Computed values

| Formula | Symmetry | Case | Method | Remark | Result |
|---|---|---|---|---|---|
| amorphous form of InGaZnO4 | - | O atom (bonded to 3 Ga; 2.60 Å from the defect) at interstitial H (charge -1; as H on metal; nearest metals Ga at 1.7 Å, Zn at 1.8 Å, Ga at 2.9 Å, Zn at 2.9 Å and Ga at 3.2 Å) | LAK on r2SCAN geometries | such values missed their lab check; a learned potential made the glass; usually not the lowest form at this charge | electric quadrupole coupling constant C_Q of the O-17 nucleus 4.46 MHz |
| beta-Si3N4 | - | vacancy–B defect pair (V_N–B_Si), charge +1, spin 1/2, on the N site with 3 Si at a mean 1.73 Å, about Cs symmetry, nucleus: N with 3 Si at 1.70 to 1.76 Å, 1.7 Å from the atom with the most spin, mean of 2 alike | r2SCAN on HSE06 geometries | this charge is never the stable one; in a test radical the isotropic part was over 25% off the all-electron value | a_iso(¹⁴N) 7.42 MHz; ¹⁴N dipolar HFCC A_dip (A∥ = A_iso + 2A_dip) 1.50 MHz |
| anatase-phase TiO2 in which 1 Zn and 2 Sb replace Ti atoms in a cell of 8 formula units | - | most stable of the configurations tested, unstressed, P2 space group, axes in the ideal anatase setting with a ≤ b | DFT-LDA | not checked against measurements | lattice parameter a 3.787 Å; length of lattice vector b 3.787 Å; lattice parameter c 9.767 Å; volume per formula unit 35.01 Å3 |
| amorphous oxide with a metal composition of In:Ga:Zn = 2:1:1 | - | Ga atom (neighbours O at 1.81, 1.84, 1.90 and 2.30 Å; H at 1.69 Å; nearest metal Zn at 2.93 Å; 1.69 Å from the defect) at interstitial H (charge -1; as H on metal; nearest metals Ga at 1.7 Å, Ga at 1.7 Å, Ga at 2.8 Å, Ga at 3.1 Å and Zn at 3.3 Å) | HSE06 on r2SCAN geometries | such values missed their lab check; a learned potential made the glass; usually not the lowest form at this charge; the sign means little, as η is near 1 | C_Q(⁷¹Ga) -19.2 MHz; asymmetry ηQ of the quadrupole coupling tensor 0.92 |
| electron-induced heterolytic cleavage CH2NH2 → NH2CH⁺ + H⁻ in the gas phase | - | parent molecule: aminomethyl radical | CCSD(T)//ωB97X-D3(BJ) | not checked against measurements | thermochemical reaction threshold ΔE(0 K) 10.56 eV |
| interstitial H near the interface of HfO2/SiO2 on Si(001) | - | 1.6 Å into the amorphous SiO2 from interface 1, the upper (001) face of Si against SiO2, bonded to 1 Si at charge +1, bonded to 1 Si at charge -1, Fermi level at the VBM of Si, against H2 molecules | r2SCAN meta-GGA | one site in one model; probably a metastable form; not checked against measurements | E_form(q = 0) 2.32 eV |
| Σ5 (310)[001] symmetric tilt grain boundary in rutile TiO2 | - | - | r2SCAN meta-GGA | not checked against measurements | bulk W_sep on the GB planes 2.58 J m⁻² |
| amorphous oxide with a metal composition of In:Ga:Zn = 3:1:2 | - | Zn atom (bonded to 5 O; 3.02 Å from the defect) at interstitial H (charge -1; as H on metal; nearest metals In at 1.8 Å, Zn at 1.8 Å, In at 2.8 Å, Zn at 2.8 Å and Zn at 3.0 Å) | r2SCAN meta-GGA | not checked against measurements; a learned potential made the glass; usually not the lowest form at this charge; includes a lasting rearrangement of the glass; without the cell's charged background, about 0.2 eV higher per unit of positive charge; with the core hole its sign may differ | Zn 1s binding energy shift in the initial-state approximation, relative to the Zn mean in the pristine film -0.04 eV; initial-state chemical shift of the Zn 1s XPS binding energy from the same atom's defect-free value -0.12 eV |
| gas-phase dissociation AlH(NMe3) → Al(NMe3) + H | - | - | B2GP-PLYP-D3(BJ)//ωB97X-D3(BJ) | not checked against measurements | 0 K bond dissociation energy 3.04 eV |
| SiC | #186 | glide on (0001) with slip vector 1/3[1-100], glide set of the 6H polytype, with 2×10²⁰ conduction electrons per cubic centimetre | PBEsol on r2SCAN geometries | not checked against measurements | unstable stacking-fault energy, relaxed only along the normal 2957 mJ/m²; generalized stacking fault energy (GSFE) at the end of the slip path, relaxed only normal to the fault plane -8.6 mJ/m² |
| IrF* → Ir* + F* on I-precovered Ir(111) (2.9 I/nm²) | - | slab cell with a surface area of 1.03 nm² | rev-vdW-DF2 | - | Ir–F distance in the transition state, breaking bond 2.16 Å; rigid-slab imaginary frequency at the first-order saddle point, given as a positive number 126 cm^-1; transition-state net Bader charge of the adsorbate -0.39 e; change in forward activation energy on including zero-point energy -0.02 eV |
| Pca2₁ Hf0.5Zr0.5O2 with 6.25% Ti on the cation sites | - | (111) thin film under -2% biaxial strain, one quasirandom Hf15Zr15Ti2O64 supercell | HSE06 on r2SCAN+rVV10 geometries | not checked against measurements | theoretical band-gap energy (counting any defect levels) 4.8 eV |
| gas-phase dissociative ionization e⁻ + NEtMe2 → NEtMe + CH3⁺ + 2 e⁻ | - | parent molecule: ethyldimethylamine | B2GP-PLYP-D3(BJ)//ωB97X-D3(BJ) | this method's mean absolute error is over its lab check's limit | thermochemical reaction threshold ΔE(0 K) 12.93 eV |
| the gas-phase reaction SnH3Ph → SnH2 + C6H6 | - | - | transition-state theory on r2SCAN-D4//PBE0-D3(BJ) | not checked against measurements | log10 of the high-pressure-limit rate constant in s⁻¹ at 200 °C -8.5; log10 of the high-pressure-limit rate constant in s⁻¹ at 300 °C -4.8; log10 of the high-pressure-limit rate constant in s⁻¹ at 400 °C -2.1 |
| α-cristobalite SiO2(101) surface with 4.9 single silanol groups per nm² | - | band of the Si-O stretch of OH bonded to Hf and Si (mixed with the motion of the slab's own bonds; one mode per cell) at the reacting site after the step O-HfCl3* + H2O → O-HfCl2(OH)* + HCl (earlier: HfCl4 binds at O-H and loses Cl as HCl), 1.6 nm² per periodic cell | r2SCAN+rVV10 | such values missed their lab check in r2SCAN+rVV10; the product may have lower forms | harmonic frequency 836 cm^-1 |
| RhSi | #62 | Rh excess of 0.2 at.% | PBEsol + dilute-defect thermodynamics | the same calculation in r2SCAN missed its lab check on diffusion in compounds; a lower path may exist | effective diffusion activation energy, Rh vacancy mechanism, c direction, 300 °C, including vacancy formation and migration 7.04 eV; apparent c-axis diffusion activation energy at 300 °C, Rh antisite–vacancy complex mechanism, formation plus migration 1.82 eV; apparent c-axis diffusion activation energy at 300 °C, Si antisite–vacancy complex mechanism, formation plus migration 12.13 eV; effective activation energy for divacancy-mediated diffusion along the c axis at 300 °C (formation + migration) 5.66 eV; Q_eff (Rh interstitial, ∥ c, 300 °C), formation plus migration 3.61 eV |
| initial adduct of MoF6 with Si(NH2)4 in their gas-phase reaction to form Mo(NHSi(NH2)3)F5 and HF | - | singlet; second reactant: a molecular model of an amino group; surface modeled: silicon nitride | ωB97X-D3(BJ) | - | molar entropy at 298 K and 1 bar referenced to the isolated reactants -157.7 J/(mol K); overall charge on the first reactant's atoms by Hirshfeld (stockholder) partitioning -0.25 e |
| gas-phase reaction TiCl4 + HF → TiFCl3 + HCl | - | - | ωB97M(2)//PBE0-D3(BJ) | not checked against measurements; the barrier from the reactants' complex may be much higher | apparent enthalpy barrier of the single step at 298 K, relative to infinitely separated reactants 36.3 kJ/mol |
| perovskite BaTiO3 with 2 substitutional Nb_Ti and 1 V_Ba in 8 formula units | - | lowest-energy configuration found, zero stress, space group Cm, pseudocubic axes with a ≤ b ≤ c | DFT-LDA | the same calculation in PBEsol on the r2SCAN+rVV10 structure missed its lab check | optical dielectric constant ε_opt (E ∥ a) 6.19; ε∞ (E ∥ b) 6.19; clamped-ion dielectric constant in the c direction 6.08 |
| MoC | #187 | solute Al atoms, chemical potentials bounded by the elemental phases or spontaneous vacancy formation, competing compounds not considered | r2SCAN meta-GGA | this method missed its lab check; this route is in doubt | Q (V_C mechanism, equilibrium, Mo-rich, from the most stable site) 5.95 eV; Q (V_C mechanism, equilibrium, C-rich, from the most stable site) 7.23 eV |
| gas-phase dissociative electron attachment e⁻ + In(dmae) → In + dmae⁻ | - | dmae: 2-dimethylaminoethoxo | ωB97M-V//ωB97X-D3(BJ) | not checked against measurements | thermochemical reaction threshold ΔE(0 K) 2.06 eV |
| Si(111), with one CH3 on each top Si atom | - | B atom (in BF2; bonded to 2 F, and to C of the surface) of reacted BF3 (split into CH3BF2 (with CH3 from the slab, with no bond to the surface) and F (on Si)), coverage 0.87 per nm² | PBEsol ΔSCF on r2SCAN+rVV10 geometries | not checked against measurements; other products may be lower; less sure, as electrons probably drifted into a level that the hole pulls down | XPS chemical shift of B 1s vs. B bonded to 3 F in BF3(g) -4.42 eV |
| bare W(110) | - | reaction HfCl4 → HfCl3* + Cl* at a full inhibitor layer of benzaldehyde (bound by benzaldehyde → C7H5O* + ½ H2; 2.0 per nm²), less one molecule per cell,, 1.48 nm² cell | r2SCAN+rVV10 | - | qB(reacting W, TS) from Bader charge analysis 0.12 e; qB(reacting Hf, TS) from Bader charge analysis 1.91 e; qB(reacting Cl, TS) from Bader charge analysis -0.68 e |
| NiZr2P | #11 | structure optimized with r2SCAN, axes chosen so that c > a > b | r2SCAN meta-GGA | - | Fermi velocity averaged over the Fermi surface 3.55 ×10⁵ m/s |